First-principles data

W in Pm-3n, dissolved Hf; r²SCAN (remark: this method missed its lab check on differences between solutes); equilibrium Ea for diffusion via vacancies, from the ground-state site 6.94 eV
HfSiO4 in I41/amd, N on O's site next to Ti on Hf's site, in its lowest form at each charge; r²SCAN (remark: the supercell may bias an open shell's anisotropy; not checked against measurements); lowest eigenvalue of the elastic dipole tensor in charge state 0 (positive for lattice expansion) -8.1 eV; middle principal value of the elastic dipole tensor Pij at q = 0 (positive = expands the crystal) -5.7 eV; highest principal component of the elastic dipole tensor, P_max (charge state 0, positive for expansion of the host) -2.6 eV
O-deficient site (V_O) with added S close to the a-ZrO₂/a-Al₂O₃ interface, 0.1 Å into the amorphous Al2O3 from interface 1; r²SCAN (remark: one site in one model; shallow levels aren't counted; the passivant doesn't stay bonded at the defect; includes a wider rearrangement of the stack; a more oxidized form may be more stable); thermodynamically stable charge state with EF at the valence band maximum of amorphous ZrO₂ 6 e; q at EF = E_CBM of amorphous ZrO₂ 0.00 e
sapphire (aluminum(III) oxide), substitutional F on the O site neighboring substitutional Y on the Al site, charge -1, atom: F with 1 Al at 1.72 Å and 1 Y at 2.14 Å, part of the defect; PBEsol ΔSCF on r2SCAN geometries (remark: such values missed their lab check, which had only other elements); ΔEB(F 1s) relative to F_O (q = +1) -3.47 eV
amorphous Ga-Zn oxide (Ga:Zn = 1:1), O atom (bonded to 1 Ga and 2 Zn; 3.22 Å from the defect) at an O vacancy holding one H (charge -1; as H on metal; the missing O was bonded to 1 Ga and 3 Zn; nearest metals Zn at 1.7 Å, Zn at 1.9 Å, Ga at 2.2 Å, Zn at 2.6 Å and Ga at 3.2 Å); r²SCAN (remark: not checked against measurements; a learned potential made the glass; metals trap two of the electrons; without the cell's charged background, about 0.2 eV higher per unit of positive charge; with the core hole its sign may differ); ΔEB(O 1s, initial state) with respect to the pristine-film O average -0.52 eV; ΔEB(O 1s, initial state) with respect to the same site in the defect-free cell -0.12 eV
amorphous In-Ga-Zn-O (In:Ga:Zn = 1:1:4), O atom (bonded to 1 In, 1 Ga and 1 Zn at 1.86 to 2.09 Å), defect-free, quenched sample 5; r²SCAN (remark: such values missed their lab check; a learned potential made the glass); NQCC C_Q for ¹⁷O 3.62 MHz; asymmetry ηQ of the quadrupole coupling tensor 0.42
N on O's site with added F near the interface of amorphous SiO2 on amorphous InGaZnO4, 1.3 Å into the amorphous InGaZnO4 from interface 1; r²SCAN (remark: one site in one model; includes a wider rearrangement of the stack; a lower state of another sort isn't counted; an unsure charge correction; its depth differs with its charge; not checked against measurements); binding energy versus interstitial F 5.1 Å into amorphous InGaZnO₄, positive if bound, p-type limit with EF at the a-InGaZnO₄ VBM 2.06 eV; binding energy relative to interstitial F 5.1 Å into amorphous InGaZnO₄, bound positive, midgap Fermi level of amorphous InGaZnO₄ 2.03 eV
bare Ni(111), ordered monolayer of the phosphonic acid C12H11O3P (R-PO(OH)2 → RPO3H* + ½ H2, R = biphenyl-4-yl), 3.21 molecules per nm², 1 per cell; rev-vdW-DF2; average number of bonds anchoring the adsorbate to the surface 2 per molecule; mean O_ads–Ni_surf bond length 1.97 Å
amorphous In-Ga-O with In:Ga = 1:5, O atom (bonded to 3 Ga; 3.08 Å from the defect) at an O vacancy (charge +2; the missing O was bonded to 4 Ga; nearest metals Ga at 2.2 Å, Ga at 2.3 Å, Ga at 3.1 Å, Ga at 3.1 Å and Ga at 3.1 Å); r²SCAN (remark: such values missed their lab check; a learned potential made the glass; includes a lasting rearrangement of the glass); NQCC C_Q for ¹⁷O 5.54 MHz; asymmetry ηQ of the quadrupole coupling tensor 0.16
otherwise clean Si0.5Ge0.5(001)-2×1, strained to the lattice of Si (−2.0%), reaction SbH* → Sb* + H* (decomposition of an adsorbed fragment; the group's H moves to a surface Si atom that is two bonds from its site) bridging the two atoms of one dimer (Si and Si), 2.36 nm² cell; HSE06-D3(BJ)//r2SCAN+rVV10 (remark: r2SCAN+rVV10 missed its lab check on barriers; one random arrangement of the alloy); activation energy 0.49 eV; activation energy of the reverse reaction 0.61 eV
NiSi in Pnma, V on Ni's site, rich limits set by the pure elements or spontaneous vacancies, ignoring other compounds; optB86b-vdW on r2SCAN geometries (remark: not checked against measurements); V impurity formation energy in the Ni-rich limit, referenced to bulk V 1.19 eV; V impurity formation energy in the Si-rich limit, referenced to bulk V 0.20 eV
AlN (aluminium nitride), substitutional Mo on the Al site, net spin 2 μB at charge +1 and 1 μB at charge 0; HSE06 + one-dimensional multiphonon theory (remark: the spin is unsure; from an extrapolated curve; other routes probably dominate; depends on where the coupling is taken; such values missed their lab check badly, and real capture can be far faster); direct NMP electron capture cross section, 300 K, charge state +1 3.1e-19 cm²; direct NMP electron capture cross section, 150 K, charge state +1 2.2e-19 cm²; direct NMP electron capture cross section, 450 K, charge state +1 6.5e-19 cm²; direct multiphonon rate coefficient for electron capture at T = 300 K into the defect with initial charge q = +1 6.7e-12 cm³/s; thermal activation energy of σn near 300 K, electron capture at q = +1 0.03 eV